DFT results

HfZrMo4O16 (space group C2), +1% biaxial strain in the (001) plane, other dimensions held by vdW-DF2 → electron effective mass 1.70 electron masses
hexagonal cadmium telluride, +1.6% biaxial strain in the (10-10) plane, other dimensions held by r²SCAN → electron effective mass 0.09 electron masses; vs experiment: unstrained CdTe (zincblende, F-43m): electron mass 0.096 m_e (298 K)